Simulation summary

TASK on r²SCAN geometries run on I-substituted InGaZnO4 (R3m, 2.78% of the O sublattice, 1.4×10²¹ cm⁻³), layered crystal, Ga and Zn never sharing a layer, neutral dopant supercell, site bonded to 1 Ga and 3 Zn, cell not relaxed after doping (undoped r2SCAN lattice), no spin-orbit (remark: not checked against measurements) finished: shift caused by doping in the lowest of the levels split from the top of the valence band = -0.361 eV, SW of the lowest VBM sublevel = 26 %, doping-induced shift of the second-lowest VBM-derived level = -0.028 eV, spectral weight in the next-to-lowest level arising from valence band edge splitting = 51 %
TASK on r²SCAN geometries run on F-43m AlP containing 3.8×10²⁰ cm⁻³ of Mg_Al defects (1.56% of Al sites), periodic dopants in charge state q = 0, undoped lattice parameters from r2SCAN, w/o SOC (remark: not checked against measurements) finished: shift caused by doping in the lowest of the levels split from the top of the valence band = -0.227 eV, SW of the lowest VBM sublevel = 15 %, doping-induced shift of the second-lowest VBM-derived level = 0.069 eV, spectral weight in the next-to-lowest level arising from valence band edge splitting = 84 %
TASK on r²SCAN geometries run on Mg-substituted BAs (F-43m, B-site dopant fraction 3.12%, dopant concentration 1.1×10²¹ cm⁻³), periodic dopants in charge state q = 0, undoped lattice parameters from r2SCAN, w/o SOC (remark: not checked against measurements) finished: shift caused by doping in the lowest of the levels split from the top of the valence band = -1.081 eV, SW of the lowest VBM sublevel = 14 %, doping-induced shift of the second-lowest VBM-derived level = 0.243 eV, spectral weight in the next-to-lowest level arising from valence band edge splitting = 83 %
LAK on r²SCAN geometries run on InAlP2 (P-4m2) with Ge on 3.12% of the P sites (6.8×10²⁰ cm⁻³), ordered alloy, periodic array of neutral dopants, at the undoped r2SCAN lattice, no spin-orbit coupling (remark: not checked against measurements) finished: energy of the lowest minority-spin VBM-derived level relative to the undoped VBM = -0.185 eV, spectral weight of the lowest minority-spin level formed by the splitting of the top of the valence band = 32 %, doping-induced valence-band-edge shift ΔE_v for the second-lowest split component (minority spin) = 0.114 eV, minority-spin spectral weight of the second-lowest VBM sublevel = 45 %, shift on doping of the third-lowest level into which the valence band edge splits, minority spin = 0.793 eV, spectral weight fraction of the third-lowest component of the split valence band edge, minority spin = 17 %
HSE06 on r²SCAN+rVV10 geometries run on 2H-WS2 (P63/mmc) with C on 2.08% of the S sites (7.7×10²⁰ cm⁻³), bulk layered crystal, periodic array of neutral dopants, at the undoped r2SCAN+rVV10 lattice, no spin-orbit coupling (remark: not checked against measurements; the valence band edge is ill-defined) finished: shift caused by doping in the lowest of the levels split from the top of the valence band = -0.249 eV, SW of the lowest VBM sublevel = 71 %, doping-induced shift of the second-lowest VBM-derived level = 0.799 eV, spectral weight in the next-to-lowest level arising from valence band edge splitting = 25 %
LAK on r²SCAN geometries run on GaN:Bi (P63mc, [Bi] = 1.2×10²¹ cm⁻³, 2.78% of N sites), periodic dopants in charge state q = 0, undoped lattice parameters from r2SCAN, w/o SOC (remark: not checked against measurements) finished: shift caused by doping in the lowest of the levels split from the top of the valence band = -0.144 eV, SW of the lowest VBM sublevel = 79 %, doping-induced shift of the second-lowest VBM-derived level = 1.487 eV, spectral weight in the next-to-lowest level arising from valence band edge splitting = 13 %
TASK on r²SCAN+rVV10 geometries run on 2H-MoSe2 (P63/mmc) doped on the Se site to O/(O + Se) = 6.25% (2.0×10²¹ cm⁻³), neutral dopants periodically arranged in the layered bulk, cell fixed to the undoped r2SCAN+rVV10 one, spin-orbit interaction omitted (remark: not checked against measurements) finished: shift caused by doping in the lowest of the levels split from the top of the valence band = -0.585 eV, SW of the lowest VBM sublevel = 12 %, doping-induced shift of the second-lowest VBM-derived level = 0.175 eV, spectral weight in the next-to-lowest level arising from valence band edge splitting = 81 %
HSE06 on r²SCAN geometries run on AlN (P63mc) with Pb on 2.78% of the Al sites (1.3×10²¹ cm⁻³), periodic array of neutral dopants, at the undoped r2SCAN lattice, no spin-orbit coupling (remark: not checked against measurements) finished: energy of the lowest minority-spin VBM-derived level relative to the undoped VBM = -0.478 eV, spectral weight of the lowest minority-spin level formed by the splitting of the top of the valence band = 15 %, doping-induced valence-band-edge shift ΔE_v for the second-lowest split component (minority spin) = 0.045 eV, minority-spin spectral weight of the second-lowest VBM sublevel = 80 %
LAK on r²SCAN+rVV10 geometries run on 2H-WSe2 (P63/mmc) with N on 1% of the Se sites (3.2×10²⁰ cm⁻³), bulk layered crystal, periodic array of neutral dopants, at the undoped r2SCAN+rVV10 lattice, no spin-orbit coupling (remark: not checked against measurements; its carriers are neither clearly free nor bound; the valence band edge is ill-defined) finished: energy of the lowest minority-spin VBM-derived level relative to the undoped VBM = -0.288 eV, spectral weight of the lowest minority-spin level formed by the splitting of the top of the valence band = 32 %, doping-induced valence-band-edge shift ΔE_v for the second-lowest split component (minority spin) = 0.217 eV, minority-spin spectral weight of the second-lowest VBM sublevel = 65 %
TASK on r²SCAN+rVV10 geometries run on 2H-stacked MoSe2 (P63/mmc) in which zirconium substitutes for 4.17% of the molybdenum atoms (impurity density 6.7×10²⁰ cm⁻³), neutral dopants periodically arranged in the layered bulk, cell fixed to the undoped r2SCAN+rVV10 one, spin-orbit interaction omitted (remark: not checked against measurements; its carriers are neither clearly free nor bound; the valence band edge is ill-defined) finished: shift caused by doping in the lowest of the levels split from the top of the valence band = -0.528 eV, SW of the lowest VBM sublevel = 13 %, doping-induced shift of the second-lowest VBM-derived level = 0.128 eV, spectral weight in the next-to-lowest level arising from valence band edge splitting = 85 %
HSE06 on r²SCAN geometries run on Si3Ge:Zn (P-4m2, [Zn] = 7.5×10²⁰ cm⁻³, 6.25% of Ge sites), neutral dopants arranged periodically in an ordered alloy, fixed undoped r2SCAN cell, without spin-orbit interaction (remark: not checked against measurements) finished: shift caused by doping in the lowest of the levels split from the top of the valence band = -0.687 eV, SW of the lowest VBM sublevel = 15 %, doping-induced shift of the second-lowest VBM-derived level = 0.327 eV, spectral weight in the next-to-lowest level arising from valence band edge splitting = 83 %
TASK on r²SCAN geometries run on Cl-doped wurtzite CdS (P6₃mc) with Cl on 1.39% of the S sites (2.8×10²⁰ cm⁻³), regular array of uncharged dopant atoms, r2SCAN+rVV10-optimized cell of the undoped host, spin-orbit effects omitted (remark: not checked against measurements) finished: shift caused by doping in the lowest of the levels split from the top of the valence band = -0.260 eV, SW of the lowest VBM sublevel = 8 %, doping-induced shift of the second-lowest VBM-derived level = 0.003 eV, spectral weight in the next-to-lowest level arising from valence band edge splitting = 89 %
TASK on r²SCAN geometries run on SrTiO3 in the cubic Pm-3m structure with 6.25% of the Ti atoms replaced by Mo (1.0×10²¹ cm⁻³), periodic array of neutral dopants, at the undoped r2SCAN lattice, site symmetry m-3m, no spin-orbit coupling (remark: not checked against measurements; another form is close in energy, and other methods may prefer it; its carriers are neither clearly free nor bound) finished: energy of the lowest minority-spin VBM-derived level relative to the undoped VBM = -0.152 eV, spectral weight of the lowest minority-spin level formed by the splitting of the top of the valence band = 9 %, doping-induced valence-band-edge shift ΔE_v for the second-lowest split component (minority spin) = -0.050 eV, minority-spin spectral weight of the second-lowest VBM sublevel = 90 %
LAK on r²SCAN geometries run on CdTe (F-43m) with Sb on 1.56% of the Te sites (2.3×10²⁰ cm⁻³), periodic array of neutral dopants, at the undoped r2SCAN+rVV10 lattice, no spin-orbit coupling (remark: not checked against measurements; its carriers are neither clearly free nor bound; the valence band edge is ill-defined) finished: shift caused by doping in the lowest of the levels split from the top of the valence band = -0.156 eV, SW of the lowest VBM sublevel = 30 %, doping-induced shift of the second-lowest VBM-derived level = 0.124 eV, spectral weight in the next-to-lowest level arising from valence band edge splitting = 69 %
TASK on r²SCAN geometries run on F-43m SiGe containing 2.2×10²⁰ cm⁻³ of N_Ge defects (0.926% of Ge sites), long-range-ordered alloy, periodic impurities in the neutral charge state, lattice vectors from r2SCAN before doping, defect point group 3m, SOC off (remark: not checked against measurements) finished: energy shift on doping of the lowest component of the split valence band maximum in the majority-spin channel = -0.032 eV, spectral weight of the lowest majority-spin VBM-derived level = 64 %, energy shift on doping of the second-lowest component of the split valence band maximum in the majority-spin channel = 0.040 eV, majority-spin spectral weight carried by the second-lowest level arising from the splitting of the valence band maximum (VBM) = 31 %
LAK on r²SCAN geometries run on 4H-SiC (P63mc) with Zn on 1.56% of the Si sites (7.6×10²⁰ cm⁻³), periodic array of neutral dopants, site beside 4 C (hexagonal), at the undoped r2SCAN lattice, site symmetry 3m, no spin-orbit coupling (remark: not checked against measurements; another form is close in energy, and other methods may prefer it; the valence band edge is ill-defined) finished: energy shift on doping of the lowest component of the split valence band maximum in the majority-spin channel = -0.236 eV, spectral weight of the lowest majority-spin VBM-derived level = 29 %, energy shift on doping of the second-lowest component of the split valence band maximum in the majority-spin channel = 0.123 eV, majority-spin spectral weight carried by the second-lowest level arising from the splitting of the valence band maximum (VBM) = 68 %